First-principles data

formula, system, theory, remark, share of the named motion in the band [%]
amorphous SiO2 surface with 4.1 OH groups per nm², "band of the bend of OH bonded to Si (the higher in wavenumber of 2 such; one mode per cell) at the reacting site before the step O-H* + SiMe3Cl → O-SiMe3* + HCl, 1.5 nm² cell", r²SCAN+rVV10, "one small patch, and a learned potential made the glass", 73